When Mn GB diffusion in fcc Cu (along the Σ3(111)[1$\bar{1}$0] STGB) is calculated with PBEsol (remark: the same calculation in r2SCAN missed its lab check), the energy penalty for substitutional occupancy by Mn relative to its most stable state there is 0.00 eV and the relative energy of the substitutional Mn–vacancy pair on Cu sites, referenced to the most stable Mn state there is 1.27 eV.